isolated neutral Ar–Kr diatomic system, lowest-energy state found, μ > 0 for Kr(δ+) polarity; scalar-relativistic r2SCAN; dipole moment with the atoms 0.5 Å apart 0.85 D; dipole moment with the atoms 0.6 Å apart 0.19 D; dipole moment with the atoms 0.7 Å apart -0.04 D; dipole moment with the atoms 0.8 Å apart -0.02 D; dipole moment with the atoms 0.9 Å apart -0.13 D; dipole moment with the atoms 1 Å apart 0.28 D
gaseous Mo(CO)4(PH3), name: tetracarbonyl(phosphine)molybdenum; ωB97M-V without VV10//ωB97X-D3(BJ); permanent electric dipole moment 4.73 D
gaseous Si(nBu)Cl3, name: butyltrichlorosilane; ωB97M-V without VV10//ωB97X-D3(BJ); permanent electric dipole moment 2.25 D
isolated neutral F–Hg diatomic system, lowest-energy state found, μ > 0 for Hg(δ+) polarity; scalar-relativistic r2SCAN; dipole moment with the atoms 1.2 Å apart -3.71 D; dipole moment with the atoms 1.3 Å apart -2.26 D; dipole moment with the atoms 1.4 Å apart -1.15 D; dipole moment with the atoms 1.5 Å apart -0.25 D; dipole moment with the atoms 1.6 Å apart 0.51 D; dipole moment with the atoms 1.8 Å apart 1.78 D
gaseous HfF4(NH3); PBE0-D3(BJ); total dipole moment 5.55 D; HOMO eigenvalue -10.34 eV; calculated ΔE_HOMO-LUMO 9.41 eV; E_ZPE 121.9 kJ/mol; standard molar entropy at 298 K 393 J/(mol K); wavenumber of the strongest IR-active mode in the harmonic approximation 629 cm^-1
an isolated pair of neutral As and Tc atoms, lowest electronic state found, positive if the Tc end is positive; scalar-relativistic r2SCAN; dipole moment with the atoms 0.7 Å apart -2.58 D; dipole moment with the atoms 0.8 Å apart -2.84 D; dipole moment with the atoms 0.9 Å apart -2.91 D; dipole moment with the atoms 1 Å apart -2.40 D; dipole moment with the atoms 1.1 Å apart -0.96 D; dipole moment with the atoms 1.2 Å apart -0.25 D
gaseous TaCl2; PBE0-D3(BJ) (remark: a ground state's spin is unsure); total dipole moment 0.00 D; HOMO eigenvalue -6.08 eV; calculated ΔE_HOMO-LUMO 3.35 eV; E_ZPE 4.9 kJ/mol; standard molar entropy at 298 K 306 J/(mol K); wavenumber of the strongest IR-active mode in the harmonic approximation 392 cm^-1
gaseous RuO2; PBE0-D3(BJ); total dipole moment 1.71 D; HOMO eigenvalue -7.86 eV; calculated ΔE_HOMO-LUMO 3.71 eV; E_ZPE 13.2 kJ/mol; standard molar entropy at 298 K 265 J/(mol K); wavenumber of the strongest IR-active mode in the harmonic approximation 982 cm^-1